First-principles data

With hybrid DFT (HSE06), we obtain for SrLa$_2$Sc$_2$O$_7$ (P4$_2$/mnm, no. 136) an E (HSE06) of 179 GPa, a modulus of rigidity from HSE06 of 69 GPa and a K$_0$ of 143.1 GPa.